DFT results

When P63/mmc AuSn(10-10) on Pmc21 InGaN2(010) [wurtzite (10-10)] is calculated with r2SCAN+rVV10 (remark: this method failed a lab check: work of separation), the ideal work of separation is 1.82 J m-2.